DFT results

hybrid DFT (HSE06) gives Zr-site Re (Re_Zr) in zircon-type ZrSiO4 a highest thermodynamically stable charge state of 3 e.

DFT (r2SCAN) gives a Ga atom (with a share of the trapped electrons; neighbours O at 1.89, 1.90 and 1.97 Å; nearest metal Zn at 2.56 Å; 1.52 Å from the defect) at an O vacancy (charge 0; the missing O was bonded to 1 Ga and 2 Zn; nearest metals Ga at 1.5 Å, Zn at 1.8 Å, Zn at 2.1 Å, Ga at 2.8 Å and Ga at 3.3 Å) in a-GaZnO (Ga:Zn = 1:1) (remark: such values missed their lab check; a learned potential made the glass) a ⁷¹Ga quadrupole coupling constant (C_Q) of 37.6 MHz and a ηQ of 0.38.

PBEsol with a finer k-mesh on r²SCAN+rVV10 geometries gives a short-circuited Pt(111)/Hf0.5Zr0.5O2(111)/Pt(111) capacitor with the film in the ferroelectric Pca2_1 phase (6 cation planes thick, ordered alloy, fcc Pt strained to fit the film, abrupt single-domain model, polarization counted from cubic fluorite, with 1/2 H added for each outermost cation at its top interface, at the bottom electrode) (remark: the same calculation in r2SCAN+rVV10 missed its lab check; an electrode reconstructed; includes any change in the interface's bonding) a ΔΦB for electrons (P away from electrode − P toward electrode) of 0.06 eV.

DFT (r2SCAN) predicts that a Zn atom (bonded to 4 O; 3.76 Å from the defect) at an O vacancy (charge +2; the missing O was bonded to 4 Zn; nearest metals Zn at 1.9 Å, Zn at 2.1 Å, Zn at 2.4 Å, Zn at 2.9 Å and Zn at 2.9 Å) in amorphous In-Zn oxide (In:Zn = 1:3) (remark: not checked against measurements; a learned potential made the glass; without the cell's charged background, about 0.2 eV higher per unit of positive charge; with the core hole its sign may differ) has an initial-state zinc 1s core-electron binding energy minus its mean value in the film without defects of -0.10 eV and an initial-state ΔBE(Zn 1s) vs. the same atom without the defect of 0.20 eV.

RPBE//r²SCAN+rVV10 predicts that the reaction O-AlMe(OiPr)* + O3 → O-AlMe(OCMe2-OOOH)* (oxidant's insertion; following O-H* + AlMe2(OiPr) → O-AlMe(OiPr)* + CH4; the grafted Al is bonded to one O and one OH of the surface) on hydroxylated α-Al2O3(0001) surface (15.3 bridging OH nm⁻²) (1.37 nm² cell) (remark: not checked against measurements) has a reaction energy relative to the separated reactants of -1.35 eV and a product energy referenced to the separated reactants, at the energetically preferred site found of -1.56 eV.

optB88-vdW on rev-vdW-DF2 geometries gives an ordered monolayer of the alkyne C20H38 (R-C≡CH → RCC* + ½ H2, R = octadecyl) on bare Ni(111) (4.81 molecules per nm², 1 per cell) (remark: not checked against measurements) a reaction energy per molecule relative to the uncoated surface and gas-phase molecules (negative = favorable) of -3.71 eV.

r²SCAN-D4/SMD//B3LYP-D4 gives the aqueous cleavage of the Si-O bond of Si(OSiH3)2(O⁻)-OSiH3 (a cluster model of SiO2 in an alkali) by HF2⁻ (3 further explicit waters, etchant at 1 mol/L, associative path) (remark: this method missed its lab check; continuum solvation is poor at so high a charge) a Gibbs free energy barrier at 25 °C (largest rise from the reactants or any preceding minimum) of 45.8 kJ mol⁻¹ and a log10 of the reaction rate per bond in 1/s from the Eyring equation at 25 °C with 1 M etchant of 4.8.

r²SCAN+rVV10//rev-vdW-DF2 predicts that CHOH on Cl-precovered Rh(211) (5.6 Cl/nm²) (1.07 nm² cell) (remark: the same calculation in rev-vdW-DF2 missed its lab check on clean surfaces; the slab's lower magnetic state isn't used) has an energy of formation from CH4(g), H2O(g) and H2(g) of 1.16 eV.

HSE06 on r²SCAN geometries predicts that an O atom (bonded to 2 Ga and 1 Zn at 1.81 to 1.94 Å) in amorphous In-Ga-Zn oxide (In:Ga:Zn = 1:3:2) (defect-free, quenched sample 8) (remark: such values missed their lab check; a learned potential made the glass) has a ¹⁷O C_Q of 5.88 MHz.

HSE06 on r²SCAN geometries gives a Zn atom (bonded to 4 O at 1.99 to 2.06 Å) in amorphous indium gallium zinc oxide with an atomic ratio of In:Ga:Zn = 1:1:4 (defect-free, quenched sample 6) (remark: such values missed their lab check; a learned potential made the glass) a ⁶⁷Zn quadrupolar coupling constant C_Q of -15.6 MHz.

DD-RSH-CAM gives Pt on Mg's site in MgZn7Se8 (F-43m) (an ordered alloy) (remark: a charge may not be stable) a lowest thermodynamically stable charge state of -2 e.

DFT (r2SCAN) gives an O atom (bonded to 2 In and 1 Ga; to 2 In and 2 Ga without the defect; 2.13 Å from the defect) at an O vacancy holding one H (charge +1; as H on metal; the missing O was bonded to 3 In and 1 Ga; nearest metals In at 2.2 Å, In at 2.2 Å, In at 2.2 Å, Ga at 2.3 Å and Ga at 4.0 Å) in a-InGaO (In:Ga = 2:1) (remark: not checked against measurements; a learned potential made the glass; without the cell's charged background, about 0.2 eV higher per unit of positive charge; with the core hole its sign may differ) an initial-state oxygen 1s core-electron binding energy minus its mean value in the film without defects of 0.01 eV and an initial-state ΔBE(O 1s) vs. the same atom without the defect of -0.08 eV.